DFT results

Within scalar-relativistic CCSD(T), an isolated pair of neutral P and Pb atoms (lowest electronic state found, relative to the separate atoms) (remark: not checked against measurements; lacks spin-orbit coupling, which matters here) is found to have an interaction energy (1 Å apart) of 147.3 eV, an interaction energy (1.1 Å apart) of 95.38 eV, an interaction energy (1.2 Å apart) of 62.67 eV, an interaction energy (1.3 Å apart) of 41.26 eV, an interaction energy (1.4 Å apart) of 26.83 eV and an interaction energy (1.5 Å apart) of 16.93 eV.
Within RPBE//rev-vdW-DF2, the dissociation of adsorbed CH3C(O)CHC(O)O into adsorbed CH3C(O)CHCO and O on Cu(111) (remark: not checked against measurements) is found to have a reaction energy (each species adsorbed separately) of 0.78 eV.
Within scalar-relativistic LDA, the Be + Br system (two neutral atoms in free space) (lowest electronic state found, classical scattering by the repulsive part of the potential, by centre-of-mass energy) (remark: not checked against measurements) is found to have a momentum-transfer cross section (at 100 eV) of 2.16 Å², a momentum-transfer cross section (at 300 eV) of 1.10 Å², a momentum-transfer cross section (at 1000 eV) of 0.473 Å² and a momentum-transfer cross section (at 3000 eV) of 0.180 Å².
Within transition-state theory on ωB97M-V//r²SCAN+rVV10, the reaction H2(g) + Cl* → H* + HCl(g) (exchange with a surface group; the two bonds swap partners) at a surface Si atom on Si(001)-(2×1)-Cl surface (2.36 nm² cell) (remark: not checked against measurements) is found to have a log10 of the rate of crossing the barrier in s⁻¹ (from the gas at 1 Torr, per free site, 400 °C) of -11.3, a log10 of the rate of crossing the barrier in s⁻¹ (from the gas at 1 Torr, per free site, 600 °C) of -7.7, a log10 of the rate of crossing the barrier in s⁻¹ (from the gas at 1 Torr, per free site, 800 °C) of -5.5 and a log10 of the rate of crossing the barrier in s⁻¹ (from the gas at 1 Torr, per free site, 1000 °C) of -3.9.
the asymmetric 50.1° grain boundary (2 -3 0)/(-2 8 -7) (Σ39) in CsCl-type IrAl was studied in PBEsol + Landauer transport (remark: the same calculation in r2SCAN missed its lab check on pure metals' clean boundaries; may not be converged), where its specific resistance equals 8.11 fΩ m², its mean electron reflection probability (incident from the (2 -3 0) grain) equals 72.3 %, its mean electron reflection probability (incident from the (-2 8 -7) grain) equals 72.5 % and its Landauer conductance per area equals 0.08927 ×10¹⁵ S/m².
Within DFT-r2SCAN, C at the Rh(111)‖3C-SiC(111) coincidence interface, SiC being Si-terminated (one solute atom per 0.75 nm², matched at 4:3 surface cells, rotated by 30°, SiC strained by 0.7% and 0.7%) (remark: this method missed its lab check; an idealized interface, with no sites tried inside the SiC; the conductor would break within itself first) is found to have a Rice-Wang change in the work of separation per solute atom (negative if embrittling) (solute on the Rh fracture surface) of -0.36 eV and a change in the work of separation per area (solute on the Rh fracture surface) of -0.08 J/m².
Within r²SCAN + T-matrix and Boltzmann transport, H_O in wurtzite beryllia (charge -1, H relaxed off the site, like an interstitial beside a vacancy, no free-carrier scattering, averaged over directions) (remark: this method missed its lab check on dopants that give free carriers; the defect's scattering is probably a little low) is found to have a threshold defect concentration (lowering the lattice thermal conductivity at 300 K by 10%) of 6.4e+18 cm⁻³ and a threshold defect concentration (lowering the lattice thermal conductivity at 300 K by 50%) of 7.2e+19 cm⁻³.
Within HSE06 on r²SCAN geometries, an In atom (bonded to 5 O; 3.88 Å from the defect) at interstitial H (charge -1; as a hydroxyl; nearest metals Ga at 2.3 Å, Zn at 2.5 Å, Ga at 2.6 Å, In at 2.8 Å and In at 2.8 Å) in amorphous In-Ga-Zn oxide (In:Ga:Zn = 3:2:1) (remark: such values missed their lab check, which had only other elements; a learned potential made the glass; metals trap two of the electrons, and in HSE06 such forms are almost never as stable as charge +1; includes a lasting rearrangement of the glass) is found to have a quadrupole coupling C_Q of ¹¹⁵In of 174 MHz.
Within scalar-relativistic r²SCAN, the Si + Xe system (two neutral atoms in free space) (lowest electronic state found, positive if the Xe end is positive) is found to have a dipole moment (1.2 Å apart) of 3.55 D, a dipole moment (1.3 Å apart) of 3.53 D, a dipole moment (1.4 Å apart) of 3.65 D, a dipole moment (1.5 Å apart) of 3.83 D, a dipole moment (1.6 Å apart) of 3.98 D and a dipole moment (1.8 Å apart) of 4.11 D.
IrF2Cl⁻(g) → IrF2⁻(g) + Cl(g) was studied in ωB97M-V//ωB97X-D3(BJ) (remark: not checked against measurements; a ground state's spin is unsure), where its dissociation energy at 0 K equals 3.10 eV.
The etch reaction NiF2(s) + HCl(g) → NiFCl(g) + HF(g) of NiF2 in its bulk form (space group P42/mnm) was studied in ωB97M-V//r²SCAN+rVV10 (remark: only r2SCAN+rVV10 has a lab check's verdict), where its overall reaction energy per atom removed equals 2.95 eV.
The reaction Ti(CH3)* + F* + Al(CH3)3(g) → Ti(CH3)2* + AlF(CH3)2(g) at a top Ti atom (originally bonded to 4 O and 2 F) on fluorinated anatase TiO2(101) carrying 10.3 F/nm² (1.16 nm² cell) was studied in r²SCAN+rVV10 (remark: not checked against measurements; a state may be metastable), where its reaction energy of the ligand's uptake equals 0.42 eV.
InGaZnO4:W (R3m, 11.1% substitution on the In site, [W] = 1.4×10²¹ cm⁻³) (crystal with Ga and Zn in separate layers, periodic array of neutral dopants, at the undoped r2SCAN lattice, site symmetry m, no spin-orbit coupling) was studied in HSE06 on r²SCAN geometries (remark: not checked against measurements; dopant states pin the Fermi level, so the carrier count is an estimate), where its shift on doping of the lowest level into which the conduction band edge splits (majority spin) equals -0.091 eV, its spectral weight of the lowest level into which the conduction band edge splits (majority spin) equals 75 %, its shift on doping of the second-lowest level into which the conduction band edge splits (majority spin) equals 0.375 eV, its spectral weight of the second-lowest level into which the conduction band edge splits (majority spin) equals 9 %, its shift on doping of the third-lowest level into which the conduction band edge splits (majority spin) equals 0.528 eV and its spectral weight of the third-lowest level into which the conduction band edge splits (majority spin) equals 15 %.
Within one-shot HSE06 on r²SCAN+rVV10 orbitals and geometries, a free-standing (101) film of 8 cation layers cut from polar orthorhombic (Pca21) HfO2 (polar axis c, with 1 H2O taken up on each face per 36 Å² cell) (remark: not checked against measurements; it may have no barrier to the lower form; sensitive to the arrangement of H; only metastable; the k-mesh can miss a band edge) is found to have an electron affinity (from the bulk band edge, polarization's positive face) of 0.48 eV and an electron affinity (from the bulk band edge, polarization's negative face) of 2.74 eV.
P replacing Al at the Σ7 (321) symmetric tilt boundary about [-111] in CsCl-type RuAl (most stable site, one solute atom per 1.00 nm²) was studied in DFT-r2SCAN, where its shortest P-Ru distance from the solute equals 2.31 Å, its shortest P-Al distance from the solute equals 2.72 Å, its Bader charge of the P solute equals -0.30 e and its Voronoi volume of the P solute equals 11.7 Å³.
Within r²SCAN+rVV10, layered hexagonal (held flat) Al0.67Sc0.33N with Lu on 4.17% of the cation sites (stress-free, one quasi-random Al30Sc16Lu2N48 cell) (remark: not checked against measurements) is found to have a lattice constant a of 3.451 Å and a lattice constant c of 4.321 Å.
Within PBE0-D3(BJ)/SMD//B3LYP-D4, the reaction of aqueous NH3 with SiH(SiH3)2-H (a cluster model of silicon) that breaks the Si-H bond (3 further explicit waters, etchant at 1 mol/L, direct path with no adduct) (remark: this method missed its lab check) is found to have a Gibbs energy of the reactant complex relative to the separated reactants (25 °C) of 28.1 kJ/mol, a Gibbs energy of the intermediate relative to the separated reactants (with the bond broken and a new group on the center, 25 °C) of 142.8 kJ/mol and a Gibbs energy of the product complex relative to the separated reactants (25 °C) of 22.2 kJ/mol.
Within r²SCAN+rVV10, wurtzite-structure Al0.67Sc0.33N with 16.7% of its cation sites occupied by Y ((0001) film at +2% biaxial strain, one quasi-random Al24Sc16Y8N48 cell) (remark: not checked against measurements) is found to have a longitudinal sound speed along c at open circuit of 7.70 km/s.
Within LAK on r²SCAN geometries, an O atom (bonded to 3 Ga; 3.66 Å from the defect) at an O vacancy holding two H (charge +2; as one H on metal and a hydroxyl; the missing O was bonded to 2 In and 1 Ga; nearest metals Ga at 1.8 Å, In at 2.1 Å, In at 3.0 Å, Ga at 3.7 Å and Ga at 3.7 Å) in amorphous form of InGaZnO4 (remark: such values missed their lab check; a learned potential made the glass) is found to have a quadrupole coupling C_Q of ¹⁷O of 4.56 MHz.
gaseous AlMe2(hmds) (hmds: bis(trimethylsilyl)amido) was studied in PBE0-D3(BJ), where its Al-C distance (centre to ligand) equals 1.953 Å, its Al-N distance (centre to ligand) equals 1.807 Å, its intrinsic atomic orbital charge on the central Al equals 1.19 e and its Bader charge on the central Al equals 2.35 e.
Within r²SCAN+rVV10, Ir adatom on a free-standing 1T-HfSe2 monolayer containing a single top-layer Se vacancy (where it lands from below) (remark: the spin state depends on the k-mesh) is found to have a Hirshfeld moment of Ir of 0.03 μB and a net spin moment of 1 μB.
Within RPBE//rev-vdW-DF2, H loss from C6H6* to give H* and cyclic CCHCHCHCHCH* on Mo(111) (remark: not checked against measurements) is found to have a reaction energy (each species adsorbed separately) of 0.18 eV.
Within rev-vdW-DF2, Ta(CH3)2Cl(a) → Ta(CH3)Cl(a) + CH3(a) at the Al-terminated Al3Ta(110) surface (remark: this method missed its lab check; the saddle is mainly another motion than the bond's breaking) is found to have an activation barrier from the adsorbed reactant of 0.57 eV.
Within a mean-field microkinetic model on rev-vdW-DF2 (worse than guessing on published processes), thermal atomic layer deposition of CoSi on the Co/Si-terminated (100) surface of CoSi by sequential exposure to Co(acac)3 and SiH2I2 (doses: 10 Pa for 2 s then 100 Pa for 10 s, with 5 s purges, acac: acetylacetonate) (remark: this model missed its lab check; the model has no sink for the precursor's carbon, so any that stays limits growth; some by-products' volatility is assumed; no growth of CoSi, with solid SiC favoured; that may be false, as this functional puts deposition too far uphill) is found to have a net Co growth per cycle (200 °C) of 0.00 atoms/nm² and a net Si growth per cycle (200 °C) of 0.00 atoms/nm².